Formula  Space group  System  Theory  Remark  Average DOS within approximately ±0.4 eV of the Fermi level [states/eV per atom]
trigonal In<sub>2</sub>GaSb<sub>3</sub>  P3m1, trigonal  Si on the In site (site 1 of 2), 1 out of 8  PBEsol  doubtful  0.140
monoclinic Hf<sub>2</sub>Ta<sub>2</sub>NbC<sub>5</sub>  Cm, monoclinic  neutral Hf-on-Ta antisite defect (site 1 of 2), cell size N<sub>atoms</sub> = 30  WC  -  0.270